1. free pair of neutral calcium and tin atoms, lowest electronic state found, head-on collision, by centre-of-mass energy: scalar-relativistic r2SCAN (remark: not checked against measurements) apsis of the collision at 1 eV 2.208 Å, apsis of the collision at 3 eV 2.034 Å, apsis of the collision at 10 eV 1.730 Å, apsis of the collision at 30 eV 1.442 Å, apsis of the collision at 100 eV 1.126 Å, apsis of the collision at 300 eV 0.845 Å
2. amorphous SiO2 bearing 2.1 O-bound trimethylsilyl (TMS) groups and 2.1 OH per square nanometer, band of the antisymmetric Si-O stretch of O bonded to two Si (the 2nd highest in wavenumber of 3 such; one mode per cell), 1.5 nm² cell: rev-vdW-DF2 (remark: not checked against measurements; one small patch, and a learned potential made the glass) surface-normal component of the infrared intensity per cell 200 km/mol
3. TiN(111), with a full layer of NH in the places of the next N, reaction N-H* + TiCl4 → N-TiCl3* + HCl (first ligand exchange), 0.93 nm² cell: r2SCAN+rVV10 (remark: this method missed its lab check on barriers; a higher saddle may lie on the way; a lower path may exist) activation energy from the adsorbed state 0.86 eV, saddle-point energy relative to the separated reactants -0.28 eV, reverse barrier height with respect to the products in their adsorbed state 0.66 eV, overall reaction barrier, maximum energy rise from any state to a subsequent state, including product desorption 0.86 eV
4. Si(100)-(2×1), with one H on each dimer atom, band of the Si-N stretch of N bonded to two C and Si (mixed with the motion of the slab's own bonds; one mode per cell) at the reacting site after the step Si-H* + Hf(NEtMe)4 → Si-NEtMe* + HfH(NEtMe)3, 1.2 nm² cell: PBEsol (remark: the product may have lower forms) harmonic frequency 668 cm^-1
5. non-crystalline In–Ga–Zn oxide with [In]:[Ga]:[Zn] = 5:1:6, Zn atom (bonded to 4 O; 3.86 Å from the defect) at an O vacancy holding one H (charge +1; as H on metal; the missing O was bonded to 1 In, 1 Ga and 1 Zn; nearest metals Zn at 1.8 Å, Ga at 2.0 Å, In at 2.7 Å, Zn at 3.3 Å and Zn at 3.4 Å): r2SCAN (remark: not checked against measurements; a learned potential made the glass; without the cell's charged background, about 0.2 eV higher per unit of positive charge; with the core hole its sign may differ) initial-state Zn 1s binding energy relative to the average for zinc in the defect-free film 0.29 eV, initial-state Zn 1s core-level binding energy shift relative to the same atom in the defect-free structure -0.11 eV
6. the reactant complex of the gas-phase silylation Ni(tmeda)Cl2 + Si2H6 → Ni(tmeda)(SiH3)Cl + SiH3Cl, triplet; tmeda: tetramethylethylenediamine: PBE0-D3(BJ)//ωB97X-D3(BJ) (ωB97X-V for some structures) (remark: not checked against measurements) enthalpy at 298 K with respect to the infinitely separated reactants -22.1 kJ/mol
7. isolated Mo atom on substrate-free 1H-MoSe2 single layer with two side-by-side through-thickness Se divacancies: HSE06+rVV10 on r2SCAN+rVV10 geometries (remark: not checked against measurements; leaving the opening costs more) penetration barrier through the sheet from the landing site 1.05 eV
8. Ca3Tl5 (space group Cmcm), r2SCAN structure, axes b < a < c: PBEsol + Boltzmann transport with a constant mean free path (remark: the same calculation in r2SCAN missed its lab check; a component's sign depends on the scattering that is assumed) 295 K ordinary Hall coeff. (low field, B along a, − for electrons, + for holes) -5.30 ×10⁻¹⁰ m³/C, ordinary low-field Hall coefficient RH for B ∥ b at 295 K (negative for electrons) 3.56 ×10⁻¹⁰ m³/C, ordinary weak-field Hall coefficient at 295 K with the field along the c axis (negative for electron-like carriers) 1.40 ×10⁻¹⁰ m³/C, direction-averaged ordinary low-field Hall coefficient RH at 295 K (negative for electrons) -0.114 ×10⁻¹⁰ m³/C
9. amorphous Al2O3 with 7.2 OH per nm², reaction [CHO2]* + MoCl5 → Cl* + [CHO2]MoCl4* at a full inhibitor layer of HCOOH (bound by HCOOH + OH* → CHO2* + H2O; 4.5 per nm²), less one molecule per cell,, 1.11 nm² cell, gas at 10 Pa: transition-state theory on rev-vdW-DF2//r2SCAN+rVV10 (remark: not checked against measurements; one patch of a glass that a learned potential made; the slab has a lower form; with estimated vibrations) log10 of the surface reaction rate constant relative to the adsorbed state, k in s⁻¹, T = 400 °C 2.1
10. layered hexagonal (held flat) Al0.75Sc0.25N with La on 16.7% of the cation sites, clamped to the wurtzite phase's (0001) plane at +2% biaxial strain, one quasi-random Al28Sc12La8N48 cell: r2SCAN+rVV10 ECN(Al) 3.6, average bond length lav of Al 1.902 Å, ECN(La) 4.2, average bond length lav of La 2.338 Å, ECN(Sc) 4.2, average bond length lav of Sc 2.092 Å
11. gas-phase reaction HF + Si(NH2)(OSiH3)3 → NH3 + SiF(OSiH3)3, second reactant: a molecular model of an amino group on oxide; surface modeled: silicon oxynitride: transition-state theory with Eckart tunneling on r2SCAN-D4//ωB97X-D3(BJ) (remark: not checked against measurements; overstated, as the saddle lies below the reactants) log10 k_HPL at 100 °C (k in cm³/molecule/s) -15.3, log10 k_HPL at 200 °C (k in cm³/molecule/s) -15.1, log10 k_HPL at 300 °C (k in cm³/molecule/s) -15.0, log10 k_HPL at 400 °C (k in cm³/molecule/s) -14.9
12. gas-phase reaction ZnCl(NiPr2) → ZnCl + NiPr2: r2SCAN-D4//PBE0-D3(BJ) (remark: not checked against measurements) enthalpy of bond dissociation at 298 K 274.5 kJ/mol
13. Ga-doped 4H-SiC (P6₃mc, 1.3×10²¹ cm⁻³, 2.78% of Si sites substituted), periodic array of neutral dopants, site beside 4 C (hexagonal), at the undoped r2SCAN lattice, site symmetry 3m, no spin-orbit coupling: LAK on r2SCAN geometries (remark: the same calculation in HSE06 missed its lab check; another form is close in energy, and other methods may prefer it) Drude effective mass for an equal density of holes in the rigid bands of the undoped host 1.06 m0, unscreened plasma energy Ep for an equal density of holes in the frozen band structure of the undoped crystal 1.32 eV
14. SiMeCl3 adsorbed on amorphous HfO2 with 6.7 OH per nm², coverage 0.84 per nm², reacted: split into SiCH3Cl2 (on O) and Cl (on Hf), 1 Si-Cl bond opened: ωB97M-V//r2SCAN+rVV10 (remark: not checked against measurements; one small patch, and a learned potential made the glass; other products may be lower) reactive chemisorption energy, gas-phase reference (negative = exothermic) -2.08 eV
15. interstitial Ir in amorphous HfSiO4, charge +1, mean over cells: PBEsol on r2SCAN geometries (remark: not checked against measurements; a learned potential made the glass) barrier to diffuse 10 Å from its lowest-energy site 2.65 eV
16. free pair of neutral scandium and tellurium atoms, lowest electronic state found: scalar-relativistic r2SCAN highest occupied molecular orbital energy at a separation of 0.6 Å -3.35 eV, highest occupied molecular orbital energy at a separation of 0.7 Å -3.56 eV, highest occupied molecular orbital energy at a separation of 0.8 Å -3.99 eV, highest occupied molecular orbital energy at a separation of 0.9 Å -4.99 eV, highest occupied molecular orbital energy at a separation of 1 Å -3.65 eV, highest occupied molecular orbital energy at a separation of 1.1 Å -3.72 eV